According to HISS, a Ga vacancy near the Al2O3/In0.5Ga0.5As(001) (As-terminated) interface (2.4 Å into the In0.5Ga0.5As from interface 1, the upper As-terminated (001) face of In0.5Ga0.5As against Al2O3, site bonded to 4 As) (remark: one site in one model; a metastable level in HSE06; includes a wider rearrangement of the stack; the carrier is trapped on other atoms nearby; not converged with the cell's size; the same calculation in HSE06 missed its lab check) has a -2/-3 CTL relative to the In0.5Ga0.5As VBM of 0.77 eV.